Crystal  Symmetry  Case  Theory  Remark  Result
Pt3In  R-3m, #166  -  MS-PBEl  -  N(E) within ~0.4 eV of EF 0.638 states/eV per atom
Sr2Rh  Fm-3m, #225  -  PBEsol  doubtful: the average over energy may be far from the value at the Fermi level itself, and can even change the other way  N(E) within ~0.2 eV of EF 0.950 states/eV per atom
Y2ScAg3O6  C2/m, #12  -  DD-r2SCANH  -  calculated minimum direct band gap 4.393 eV
ZnTi5  P-6m2, #187  on the lattice of MgTi5  HSE06  -  N(E) within ~0.2 eV of EF 0.490 states/eV per atom